According to optB88-vdW, LiVPtHg (F-43m, No. 216) has a theoretical VBM–CBM gap of 0.4 eV. According to r2SCAN, famatinite Cu3SbS4 (I-42m) (-0.5% uniaxial strain along [001]) has a theoretical VBM–CBM gap of 0.0 eV. In experiments on unstrained Cu3SbS4 (famatinite, I-42m), the band gap is 0.74 eV (298 K). At the HSE06+D3 level, Zr3Pt2S7Se3 (P3m1, No. 156) shows a theoretical VBM–CBM gap of 0.5 eV. At the vdW-DF3-opt2 level, AuAlSTe (I2_12_12_1, No. 24) shows a theoretical VBM–CBM gap of 0.3 eV. According to HSE06, Cd3HgTe4 (Fmm2) (+1.5% uniaxial strain along [110]) has a theoretical VBM–CBM gap of 1.0 eV. Experimentally, Cd0.75Hg0.25Te (alloy, F-43m) has an optical gap of 1.15 eV (film, electrodeposited as x = 0.72, annealed at 300 C with Hg loss, optical absorption). At the rev-vdW-DF2 level, Ti2I5Br (Amm2, No. 38) (+1% biaxial strain in the (001) plane) shows a theoretical VBM–CBM gap of 0.0 eV. At the PBEsol+DMFT level, CoFe4Ni3 (C2, No. 5) shows a theoretical VBM–CBM gap of 0.0 eV. According to rev-vdW-DF2, YCu2P2Te2O4 (I4/mmm, No. 139) has a theoretical VBM–CBM gap of 0.0 eV.